DFT results

LiMnP2O7 (No. 5) | r2SCAN+U | net magnetic moment 0.00 μB/atom
Hf2TeS6 (C2/m) | r2SCAN+rVV10 | nearest neighbours (Hf–S) 2.54 Å | nearest neighbours (Te–S) 2.64 Å
Mg8PdIn2 (No. 139) | r²SCAN | bulk modulus 50 GPa
CsBa2Mn2H11 (No. 139) | r²SCAN | permittivity at 633 nm (ε1) 2.2 | permittivity at 633 nm (ε2) 1.7
KEu(SO4)2·H2O (No. 14) | r²SCAN | field gradient Vzz (K) 1.00 ×10²¹ V/m² | field gradient's asymmetry (K) 0.92 | quadrupole coupling size (K) 1.45 MHz | highest NQR line (K) 0.822 MHz
Ba3Pt4Zn2In2 (No. 164) | r²SCAN | plasma frequency 3.50 eV | rms Fermi velocity 5.98 ×10⁵ m/s | resistivity times mean free path 25.5 ×10⁻¹⁶ Ω m² | lowest plasma frequency 2.55 eV | highest plasma frequency 3.89 eV | resistivity times mean free path along best axis 20.8 ×10⁻¹⁶ Ω m²
Sr2La3CoFe4O15 (R3m) | r2SCAN+U | log moment slope with log volume 0.14 | hydrostatic bulk modulus 184 GPa
LuPb3 (No. 221) | r²SCAN | permittivity at 633 nm (ε1) -18 | permittivity at 633 nm (ε2) 22
HfZrMoNi (No. 216) | r²SCAN | nearest neighbours (Hf–Mo) 2.81 Å | nearest neighbours (Zr–Ni) 2.81 Å
La2Mg6Si3 (No. 189) | r²SCAN | colour CIELAB (L*) 81 | colour CIELAB (a*) 2 | colour CIELAB (b*) 5 | colour CIELAB (C*) 5
Ga2TeSe2 (Cc) | r2SCAN+rVV10 shifted to the HSE06 gap | theoretical onset above band gap 0.12 eV | onset of direct absorption at 10 per μm 2.32 eV | direct absorption at 589 nm 6.6 per μm | efficiency of an ideal solar cell 0.5 μm thick by direct absorption 27.8 %
Mg2CoN2 (No. 12) | r²SCAN | electron mass (along a) 1.6 m_e | electron mass (along b) 3.5 m_e | electron mass (normal to the ab plane) 6.9 m_e
AlRuIrO6 (No. 163) | r²SCAN | site moments (Ru) 1.12 μB | site moments (Ir) -0.07 μB | site moments (O) 0.09 μB
Nb2CuZn (No. 123) | r²SCAN | states at the Fermi level 0.83 per eV per atom
SrGeRuO5 (No. 15) | r²SCAN | electron mass (along c) 0.42 m_e | electron mass (normal to the bc plane) 3.3 m_e | electron mass (along b) 5.4 m_e
Ti12PtAl3 (No. 123) | r²SCAN | bulk modulus 116 GPa
Hf4Bi2AsP (No. 164) | r²SCAN | bulk modulus 116 GPa
SrPt6Al12 (No. 166) | r²SCAN | interband ε2 (3 eV) 20 | interband ε2 (5 eV) 7.1
YIrSi3 (No. 107) | r²SCAN | states at the Fermi level 0.25 per eV per atom
Ca2Ag4In3 (No. 64) | r²SCAN | electrons per atom (filled shells, Ag 4d) 9.8 | band centre from the Fermi level (filled shells, Ag 4d) -5.17 eV | electrons per atom (filled shells, In 5s) 1.4 | band centre from the Fermi level (filled shells, In 5s) -5.70 eV | electrons per atom (filled shells, In 5p) 2.7 | band centre from the Fermi level (filled shells, In 5p) -2.53 eV
LaCu2Ag (No. 63) | r²SCAN | field gradient Vzz (La) 1.03 ×10²¹ V/m² | field gradient's asymmetry (La) 0.79 | quadrupole coupling size (La) 5.14 MHz | highest NQR line (La) 1.03 MHz | field gradient Vzz (Ag) -11.4 ×10²¹ V/m² | field gradient's asymmetry (Ag) 0.96
MgRhF5 (No. 15) | r²SCAN | nearest neighbours (Mg–F) 1.90 Å | nearest neighbours (Rh–F) 1.97 Å
Ba2PtSb3 (No. 69) | r2SCAN+rVV10 | states at the Fermi level per eV per atom of its element (Ba 5d) 0.31 | states at the Fermi level per eV per atom of its element (Pt 5d) 0.36 | states at the Fermi level per eV per atom of its element (Sb 5s) 0.034 | states at the Fermi level per eV per atom of its element (Sb 5p) 0.49
Zr6CuO (No. 2) | r²SCAN (remark: metallic, and in good metals electrons carry most of the heat) | bulk over shear modulus 2.12 | longitudinal sound speed 5.26 km/s | transverse sound speed 2.83 km/s | mean sound speed 3.16 km/s | Debye temperature 351 K | minimum lattice thermal conductivity 0.85 W/(m K)